{"compound": "V2Ni3Ru3", "space_group": "Pmmm", "method": "r2SCAN", "volume [Å³/atom]": 12.2}